DFT results

r2SCAN+rVV10 predicts that the reaction Si (adatom) + Al (top layer) → Si (top layer) + Al (adatom) (incorporation of an adatom) on clean (11-20) face of AlN (surface cell area 1.07 nm²) (remark: includes a rearrangement of the surface) has a Bader charge of the Si atom (in the top layer) of 1.80 e.

HSE06 on r2SCAN+rVV10 geometries gives scandium-doped ZrO2 in the polar Pca2_1 phase, Sc on 6.25% of cation sites with compensating V_O on 1.56% of O sites ((001) growth plane, +2% biaxial strain, disorder represented by a single quasi-random Zr30Sc2O63 supercell) (remark: not checked against measurements) a calculated band gap (counting any defect levels) of 4.92 eV.

HSE06 on r2SCAN geometries predicts that a Zn atom (bonded to 4 O; 3.66 Å from the defect) at an O vacancy (charge +2; the missing O was bonded to 2 Ga and 1 Zn; nearest metals Zn at 2.7 Å, Ga at 2.7 Å, Ga at 3.1 Å, Zn at 3.7 Å and Ga at 3.8 Å) in amorphous Ga-Zn mixed oxide with a molar Ga-to-Zn ratio of 1:1 (remark: such values missed their lab check; a learned potential made the glass) has a ⁶⁷Zn C_Q of -12.7 MHz.

DFT-LDA predicts that tetragonal (P42/nmc) Hf0.5Zr0.5O2 with Ti on 18.8% of the cation sites (stress-free, one quasi-random Hf13Zr13Ti6O64 cell) (remark: not checked against measurements; the tetragonal cell is distorted, and is tetragonal only on average; the cell is held, and may deform if free) has a one third of the trace of the optical dielectric tensor of 5.65.

HSE06 (relaxed in HSE06) predicts that hydrogen interstitial (H_i) in a-InGaZnO4 quenched at a rate of 3 K/ps (168-atom supercell, sample 5) (remark: a learned potential made the glass; the activation energy is too high, to judge by measurements; the highest saddle's energy is only estimated) has a long-range diffusion barrier relative to the most stable site, q = +1 of 1.14 eV.

ωB97M-V//ωB97X-D3(BJ) predicts that anion dissociation (InCl3(CO)⁻ → InCl2(CO) + Cl⁻, gas phase) (remark: not checked against measurements; the ion is at best metastable) has a dissociation energy at 0 K of 2.24 eV.

optB88-vdW//rev-vdW-DF2 gives the reaction SiH3Cl* → SiH3* + Cl* on Si-terminated C54-TiSi2(111) precovered with 10.3 Cl per nm² (1.36 nm² surface supercell) (remark: the same calculation in rev-vdW-DF2 missed its lab check on clean surfaces' barriers; the layer has a lower arrangement that the search missed; the barrier may be too high, as the path starts above the reactants' lowest state; the surface itself rearranges; counts from the reactant's rearranged layer; the top may be too high, as its layer is in a higher form than the reactant's; may include a further rebuilding of the surface; the clean surface's value is doubtful) a change in transition-state energy from the clean surface, with both energies relative to the gas of 2.10 eV.

a mean-field microkinetic model on rev-vdW-DF2 (worse than guessing on published processes) gives thermal ALD of molybdenum by successive exposures of Mo(110) to cyclopentadienylmolybdenum dicarbonyl nitrosyl, O2 and CH3OH (doses: 10 Pa for 2 s then 100 Pa for 10 s then 100 Pa for 10 s, with 5 s purges) (remark: this model missed its lab check; the model has no sink for the precursor's carbon, so any that stays limits growth; no sign that the precursor is stable; saturation is unsure, as dense layers rebuild the surface; rests on which adsorbates are assumed to crowd each other; the precursor may go on decomposing, so the real window may end far lower; the film may be impure) an ALD window upper limit (scan range 50–400 °C) of 400 °C.

HSE06 hybrid DFT gives the Cd_C defect in diamond (C) (net charge: +1, number of unpaired electrons: 3) (remark: its small supercell probably lowers the symmetry; from a small supercell, whose images affect the defect strongly) a shortest Cd–C distance around Cd (×4) of 1.91 Å and a Cd–C stretching force constant for the 4 nearest C neighbors of 25.1 eV/Å².

transition-state theory on optB88-vdW//r2SCAN+rVV10 gives Mo(CO)6 adsorbed on a full inhibitor layer of butyl(dimethylamino)dimethylsilane (bound by SiMe2(nBu)(NMe2) + H* → SiC6H15* + C2H7N; 2.1 per nm²), less one molecule per cell, on a-SiO2 (4.1 OH/nm²) (1.45 nm² surface unit cell) (remark: not checked against measurements; one patch of a glass that a learned potential made; the slab has a lower form; with estimated vibrations) a molecular desorption activation energy from the local Arrhenius slope at 250 °C of 0.65 eV, a log10 of the rate coefficient for molecular desorption in s⁻¹ at 150 °C of 8.7, a log10 of the rate coefficient for molecular desorption in s⁻¹ at 250 °C of 10.2 and a log10 of the rate coefficient for molecular desorption in s⁻¹ at 350 °C of 11.2.

HSE06 hybrid DFT gives oxygen vacancy (V_O) close to the interface between amorphous HfO2 and amorphous SiO2 (0.6 Å into the amorphous HfO2 from interface 2, total charge +1, reaction: H in the O vacancy → the vacancy + H on a nearby anion) (remark: one path at one site in one model; an end point may not be fully relaxed; more than one step, with one saddle converged; the products have a lower arrangement; not checked against measurements) a reverse reaction barrier of 0.04 eV.

rev-vdW-DF2 gives Al/Ru-terminated RuAl(110) with an adlayer of C atoms (1.01 nm² surface supercell) (remark: lies above a mixture of thinner and denser layers in rev-vdW-DF2) a work function at an adsorbate density of 9.9 nm⁻² of 5.51 eV and an average net Bader charge on each adsorbate at 9.9 nm^-2 of -1.04 e.

CCSD(T)//ωB97X-D3(BJ) predicts that the gas-phase dissociation AlMe2F → AlMe2 + F (remark: not checked against measurements) has a D_0 of 6.96 eV.

PBEsol + non-self-consistent spin-orbit coupling on rescaled r2SCAN geometries gives a freestanding (111) thin film (t = 1.78 nm) of Ir (Fm-3m, No. 225) (slab of 8 atomic layers, ordered H adlayer (7.8 atoms/nm²) on the top surface, 300 K, transport along [1-21]) (remark: not checked against measurements) a width-normalized ballistic conductance at ΔE_F = -0.2 eV of 32.9 G₀/nm, a width-normalized ballistic conductance at ΔE_F = -0.1 eV of 32.3 G₀/nm, a width-normalized ballistic conductance at ΔE_F = +0.1 eV of 31.0 G₀/nm and a width-normalized ballistic conductance at ΔE_F = +0.2 eV of 30.7 G₀/nm.

DD-PBE0 on HSE06 geometries predicts that the N_i-Sn_Si associate in diamond cubic Si (Fd-3m, No. 227) (charge 0, spin 1/2, about Cs symmetry, nucleus: N with 3 Si at 1.73 to 1.76 Å, part of the defect, 1.73 Å from the atom with the most spin) (remark: sensitive to the k-mesh) has a ¹⁴N isotropic hyperfine coupling constant of 0.66 MHz, an axial part b of the ¹⁴N hyperfine interaction (A∥ = a_iso + 2b) of 0.48 MHz, a C_Q(¹⁴N) of -2.34 MHz and an integrated spin magnetization in the atom's Voronoi volume of 0.009 electrons.

RPBE predicts that V3B4 (Immm, No. 71) (remark: not checked against measurements) has a ρ₀λ product along a (constant mean free path approximation) of 8.00 ×10⁻¹⁶ Ω m², a ρλ along the b axis at constant λ of 10.1 ×10⁻¹⁶ Ω m², a c-axis ρ₀λ figure of merit in the constant-mean-free-path approximation of 10.4 ×10⁻¹⁶ Ω m² and a ρλ averaged over directions at constant λ of 9.37 ×10⁻¹⁶ Ω m².

HSE06 on r2SCAN geometries predicts that an O atom (bonded to 1 In and 3 Zn at 2.01 to 2.11 Å) in a-InGaZnO (In:Ga:Zn = 1:1:2) (pristine, quenched model 4) (remark: such values missed their lab check; a learned potential made the glass) has a NQCC C_Q for ¹⁷O of -3.44 MHz.

rev-vdW-DF2//r2SCAN+rVV10 gives the reaction Ru(acac)2(CO)2 → Ru(acac)(CO)2* + acac* (Ru(acac)2(CO)2 = bis(acetylacetonato)dicarbonylruthenium) at a full inhibitor layer of (dimethylamino)trimethylsilane (bound by SiMe3(NMe2) → SiC5H14N* + ½ H2; 1.9 per nm²) on bare ruthenium(0001) (1.57 nm² surface unit cell) (remark: not checked against measurements; from a constrained structure, not a true saddle; the inhibitors move aside, over an unknown barrier) a saddle-point energy relative to the isolated reactants of 0.25 eV, a transition-state energy relative to the adsorbed state of 1.08 eV and an inhibitor-induced shift in transition-state energy (inhibited minus uninhibited surface, each at its best site) of 2.97 eV.

ωB97M-V/SMD//B3LYP-D4 gives HF-mediated Si–N bond breaking with H3O⁺ participation in the Si(NH2)3-NH2 cluster model of SiN_x in aqueous media (with 3 extra water molecules treated explicitly, 1 mol L⁻¹ preassembled etchant, via an associative pathway) (remark: this method missed its lab check) an electronic energy of INT3 (adduct) relative to the separated reactants of -208.5 kJ mol⁻¹, a ΔE_elec of adduct IM4 relative to the isolated reactants of -203.8 kJ mol⁻¹, an electronic energy of the fourth transition state relative to the separated reactants (Si-F forms) of -175.2 kJ/mol, an electronic energy of INT5 (adduct) relative to the isolated reactants of -256.5 kJ mol⁻¹, an electronic energy of the sixth intermediate relative to the separated reactants (adduct) of -257.1 kJ/mol and an electronic energy of the 5th TS (Si-N bond breaks) minus the sum of the electronic energies of the isolated reactants of -216.2 kJ mol⁻¹.

r2SCAN+rVV10 predicts that interstitial C in rhombohedral Bi2Te3 (R-3m) (remark: the spin is unsure; a lower state may be missing) has a number of unpaired spins in charge state +4 of 0.0, a number of unpaired spins in charge state +3 of 1, a number of unpaired spins in charge state +2 of 0.0, a number of unpaired spins in charge state -2 of 0.0 and a local magnetic moment on the C atom in charge state +3, within its PAW sphere of 0.34 Bohr magnetons.

r2SCAN+rVV10//rev-vdW-DF2 predicts that the elementary step SiH2OC(CH3)(CHC(CH3)(O))* → SiHOC(CH3)(CHC(CH3)(O))* + H* over the Co(0001) slab (remark: the same calculation in rev-vdW-DF2 missed its lab check; the barrier may be far too high, as the path may not begin at the reactant's lowest pose) has a transition-state energy relative to the adsorbed reactant of 0.41 eV.

LAK + Boltzmann transport with a constant mean free path predicts that BaPd (Cmcm, No. 63) (r2SCAN-relaxed structure, a < c < b) (remark: the same calculation in r2SCAN missed its lab check; the mean Hall coefficient's sign depends on the scattering that is assumed; so anisotropic that a polycrystal's value can lie far from the mean) has an ordinary low-field Hall coefficient R_H for B ∥ a at 295 K (negative for electrons) of 29.8 ×10⁻¹⁰ m³/C, an ordinary low-field Hall coefficient R_H for B ∥ b at 295 K (negative for electrons) of 101 ×10⁻¹⁰ m³/C, a low-field ordinary Hall coefficient R_H at 295 K for B ∥ c of -47.3 ×10⁻¹⁰ m³/C and a direction-averaged ordinary low-field Hall coefficient R_H at 295 K (negative for electrons) of 27.9 ×10⁻¹⁰ m³/C.

r2SCAN meta-GGA gives an O atom (bonded to 2 In and 1 Zn at 1.92 to 2.11 Å) in a-InGaZnO (In:Ga:Zn = 1:3:2) (pristine, quenched model 5) (remark: such values missed their lab check; a learned potential made the glass) a NQCC C_Q for ¹⁷O of 5.34 MHz and a quadrupole asymmetry parameter η of 0.16.

ωB97M-V/SMD//B3LYP-D4 with 12 explicit outer waters gives the aqueous ligand substitution [MoF4(H2O)2] + F⁻ → [MoF5(H2O)]⁻ + H2O (remark: this method missed its lab check; the method's mean absolute error on like measurements is 1.8 log units) a base-10 logarithm of the binding constant K at 25 °C of 1.1 and a standard Gibbs energy of reaction (Δ_rG°) at 25 °C of -6.3 kJ mol⁻¹.

r2SCAN with semicore states gives an In atom (bonded to 5 O at 2.06 to 2.33 Å) in amorphous In-Ga mixed oxide with a molar In-to-Ga ratio of 3:1 (pristine, quenched model 4) (remark: such values missed their lab check, which had only other elements; a learned potential made the glass) a ¹¹⁵In nuclear quadrupole coupling constant (C_Q) of 438 MHz.

transition-state theory on optB88-vdW//r2SCAN+rVV10 (no better than guessing on published processes) predicts that the initial uptake of tricarbonyl(trimethylenemethane)ruthenium after the inhibitor butanal (100 Pa; a full layer wherever it stays) on clean Ru(0001) versus OH/NH-terminated β-Si3N4(0001) (6.0 and 6.0 nm⁻², respectively) (precursor pressure of 10 Pa) (remark: r2SCAN+rVV10 missed its lab check on sticking probabilities; first steps on ideal surfaces, not a film's selectivity; the limits are for a further step that takes 1 s or no time; the slab has a lower form; this approach missed its lab check on selectivity; uptake on Ru(0001) may be too high; uptake on hydroxylated Si3N4 may be too low) has a lower bound on log₁₀(r_Ru(0001)/r_Si3N4) for hydroxylated Si3N4 at 250 °C of 2.7, a lower bound on log₁₀(r_Ru(0001)/r_Si3N4) for hydroxylated Si3N4 at 350 °C of 2.2, an upper limit of the base-10 logarithm of the rate of uptake on Ru(0001) relative to that on hydroxylated Si3N4 at 250 °C of 3.9 and an upper limit of the base-10 logarithm of the rate of uptake on Ru(0001) relative to that on hydroxylated Si3N4 at 350 °C of 4.3.

r2SCAN+rVV10 predicts that wurtzite AlN with 8.33% Ca and 8.33% Ti on the cation sublattice ((0001) film, biaxial strain ε = 0%, one Al40Ca4Ti4N48 quasirandom cell, no domain walls) has a clamped-ion piezoelectric constant e33 of -0.50 C m⁻², an e33, ionic part of 2.17 C m⁻² and a clamped-ion C33 of 421 GPa.

TASK gives a regular Si-Si bond with added 2 H near the interface of nitrided SiO2 on Si(001) (at a depth of 1.2 Å in the Si from interface 1) (remark: one site in one model; a metastable level in HSE06; the same calculation in HSE06 missed its lab check) an energy of the +2/+1 charge transition level above the valence-band maximum of silicon of 0.35 eV.

B2GP-PLYP-D3(BJ)//ωB97X-D3(BJ) gives the gas-phase dissociative ionization e⁻ + RuCl2(CO) → RuCl2⁺ + CO + 2 e⁻ (remark: not checked against measurements) a thermochemical onset at 0 K of 11.03 eV.

optB86b-vdW on r2SCAN geometries gives vacancy-mediated silver diffusion in TiC (Fm-3m, No. 225) (on the C sublattice, in a pair with one C vacancy) (remark: not checked against measurements; activation energies built on it missed their lab check) an activation energy for migration in three dimensions of 3.04 eV and an E_saddle,max (solute hops) − E_min (solute–vacancy pair) of 1.74 eV.

r2SCAN-D4/SMD//B3LYP-D4 with 12 explicit outer waters gives the aqueous equilibrium [Cu(H2O)4]⁺ + C6H6NO6³⁻ ⇌ [Cu(C6H6NO6)(H2O)]²⁻ + 3 H2O (ligand, in any protonation state: nitrilotriacetate) (remark: the same calculation in ωB97M-V/SMD missed its lab check; the method's mean absolute error on like measurements is 1.9 log units) a base-10 logarithm of the binding constant K at 25 °C of 11.9.

transition-state theory on rev-vdW-DF2//r2SCAN+rVV10 gives TiCl4 adsorbed on TiN(111), with a full layer of O in the places of the next N, and H on one O in three (0.93 nm² cell, gas at 10 Pa) (remark: not checked against measurements) a log10 of the equilibrium fractional coverage of the molecular (non-dissociated) precursor state at 250 °C, ignoring its reactions of -6.9.